Simulation summary

Compound  Case  Functional  Remark  Result
clean (111) surface of iridium  band of the C-H stretch of CH3 bonded to C (the higher in wavenumber of 2 such; one mode per cell) at the reacting site after the step Pt(MeCp)Me3 → Pt(MeCp)Me2* + Me*, 1.0 nm² supercell  PBEsol  not checked against measurements; other bonds also changed, which the equation doesn't show; the product may have lower forms  IR intensity per cell with the field normal to the surface 1.8 km/mol
α-cristobalite SiO2(101) with a single-silanol density of 4.9 nm⁻²  band of the bend of OH bonded to Si (mixed with the Si-O stretch of OH bonded to Si; the higher in wavenumber of 2 such; one mode per cell) at the reacting site before the step O-HfCl3* + tBuOH → O-HfCl2(OtBu)* + HCl (earlier: HfCl4 binds at O-H and loses Cl as HCl), 1.6 nm² supercell  r2SCAN+rVV10  not checked against measurements  IR intensity per cell with the field normal to the surface 59 km/mol
bare Al(111)  band of the antisymmetric N-C stretch of CH3 bonded to N (mixed with the rock of CH3 bonded to N; the higher in wavenumber of 2 such; one mode per cell) at the reacting site after the step SiMe3* → SiMe2* + Me* (earlier: SiMe3(NMe2) dissociates at its bond to NMe2), 1.1 nm² cell  r2SCAN+rVV10  not checked against measurements; the product may have lower forms  IR intensity per cell with the field normal to the surface 0.0 km/mol
hydroxyl-terminated α-Al2O3(0001) (15.3 μ-OH/nm²)  band of the bend of CH bonded to two C and Ru (mixed with the C-C stretch of CH bonded to two C and Ru; the highest in wavenumber of 5 such; 2 modes per cell) at the reacting site after the step O-H* + RuCp2 → O-Ru(C5H5)* + CpH, 1.4 nm² supercell  PBEsol  not checked against measurements; the product may have lower forms; rough, from few k-points  in-plane IR intensity per cell (x + y) 0.3 km/mol
otherwise H-covered Si(110)  band of the symmetric As-H stretch of AsH2 bonded to Ge (mixed with the Si-H stretch of SiH bonded to three Si; one mode per cell) at the reacting site after the step AsH3(g) → AsH2* + H* (at two bonded surface atoms (bare Ge and bare Ge)), 1.3 nm² cell  PBEsol  not checked against measurements; the product may have lower forms  IR intensity per cell with the field normal to the surface 7.7 km/mol
aminated monoclinic HfO2(001), with 3.8 bridging NH2 and 3.8 bridging OH per nm²  band of the bend of OH bonded to two Hf (the 3rd highest in wavenumber of 3 such; 2 modes per cell) at the reacting site after the step N-H* + MoO2Cl2 → N-MoO2Cl* + HCl, 1.1 nm² cell  PBEsol  not checked against measurements; the product may have lower forms  IR intensity per cell with the field normal to the surface 18 km/mol
hydroxylated hexagonal La2O3(0001) surface with 10.0 OH/nm²  band of the O-H stretch of hydrogen-bonded OH bonded to three La (one mode per cell) at the reacting site after the step O-H* + MoO2Cl2 → O-MoO2Cl* + HCl, 1.2 nm² supercell  rev-vdW-DF2  not checked against measurements; one of several forms of this termination; the product may have lower forms  IR intensity per cell with the field normal to the surface 17 km/mol
clean (2 × 1) Ge(001) surface  band of the scissor of SiH2 bonded to Ge and Si (mixed with the antisymmetric deformation of SiH3 bonded to Si; one mode per cell) at the reacting site after the step Si2H6(g) → Si2H5* + H* (at neighbouring atoms of two dimers in one row (bare Ge and bare Ge)), 2.6 nm² supercell  r2SCAN+rVV10  not checked against measurements; the product may have lower forms  IR intensity per cell with the field normal to the surface 3.3 km/mol
AlN(10-10) surface with each top-layer Al capped by one NH2 and each top-layer N by one H  band of the antisymmetric N-H stretch of hydrogen-bonded NH2 bonded to Al (one mode per cell) at the reacting site before the step N-H* + N-Hf(NH2)3* → (N)2Hf(NH2)2* + NH3 (earlier: HfCl4 binds at N-H and loses Cl as HCl, then NH3 replaces the grafted group's Cl with NH2, releasing HCl (three times)), 0.9 nm² supercell  PBEsol  not checked against measurements; another conformer than in r2SCAN+rVV10; rough, from few k-points  in-plane IR intensity per cell (x + y) 40 km/mol
clean (0001) surface of ruthenium  band of the in-plane vibration of H bonded to three Ru (2 modes per cell) at the reacting site after the step RuCp2 → C10H9Ru* + H* (RuCp2 dissociates at a C-H bond of a ring), 1.0 nm² supercell  rev-vdW-DF2  not checked against measurements; the product may have lower forms  IR intensity per cell with the field normal to the surface 0.3 km/mol
amorphous InGaZnO4 with 6.9 OH/nm²  band of the O-H stretch of hydrogen-bonded OH bonded to two Zn (one mode per cell) at the reacting site before the step O-H* + O-WF5* → (O)2WF4* + HF (earlier: WF6 binds at O-H and loses F as HF), 1.2 nm² supercell  PBEsol  not checked against measurements; one small patch, and a learned potential made the glass  IR intensity per cell with the field normal to the surface 110 km/mol
clean (110) surface of molybdenum  band of the C-H stretch of CH2 bonded to three Mo (the lower in wavenumber of 2 such; one mode per cell) at the reacting site after the step Me* → CH2* + H* (earlier: Me is adsorbed alone), 1.1 nm² supercell  r2SCAN+rVV10  not checked against measurements; the product may have lower forms  IR intensity per cell with the field normal to the surface 0.3 km/mol